Simulation summary

ordered AgAl0.5Ga0.5S2 (space group P3m1), 3/3 superlattice by DFT-HSE06 -> formation enthalpy -0.66 eV atom⁻¹
NbVRe2B4 (space group Amm2) by DFT-PBEsol -> formation enthalpy -0.56 eV atom⁻¹
BaHI (space group P4/nmm) by PET-MAD-S 1.6 (machine-learned potential) -> formation enthalpy -1.53 eV atom⁻¹
FrCsPtH2 (space group I4mm), 3/3 superlattice by DFT-PBEsol -> formation enthalpy -0.27 eV atom⁻¹
FeCl2, freestanding sheet by DFT (LDA) (remark: doubtful: it includes the strain energy of another functional's geometry) -> formation enthalpy -0.78 eV atom⁻¹
Ti6ZnSn (space group P4/mmm), 1 + 1 superlattice by DFT (LDA) (remark: doubtful: it includes the strain energy of another functional's geometry) -> formation enthalpy -0.22 eV atom⁻¹
La2Rh2Pd2BiSbAs2 (space group P4mm), 1 + 1 superlattice by MACE-MPA-0 (machine-learned potential) -> formation enthalpy -0.90 eV atom⁻¹
Ti2ON (space group P4/mmm) by RPA@r2SCAN -> formation enthalpy -2.15 eV atom⁻¹
Mg4RhNiAuAg (space group R-3m), 2/2 superlattice by DFT-PBEsol -> formation enthalpy -0.33 eV atom⁻¹
TaSbRh6 (space group P4/mmm), 1/1 superlattice by DFT-r2SCAN -> formation enthalpy -0.47 eV atom⁻¹
AgPO2 (space group Pm) by MACE-MPA-0+D3(BJ) (machine-learned potential) (remark: doubtful: it relaxed to a cell whose proportions differ from the given one's by over 8%) -> formation enthalpy -1.22 eV atom⁻¹
W4Co (space group I4/m) by optPBE-vdW (remark: doubtful: it includes the strain energy of another functional's geometry) -> formation enthalpy 0.21 eV atom⁻¹